{"compound": "rhombohedral Fe2Co4GaSi", "space_group": "R-3m, No. 166", "method": "r2SCAN meta-GGA", "energy of formation [eV/atom]": -0.35}
{"compound": "hexagonal lithium orthoniobate", "space_group": "P63/mmc, No. 194", "method": "DFT-LDA", "energy of formation [eV/atom]": -2.70}
{"compound": "Cs3LiPb4", "space_group": "R3m", "method": "r2SCAN meta-GGA", "energy of formation [eV/atom]": -0.29}
{"compound": "rock-salt aluminum nitride", "expt.": "AlN (hexagonal, P63mc): formation enthalpy = -318 kJ/mol (298 K)", "method": "DFT (PBE)", "energy of formation [eV/atom]": -1.20}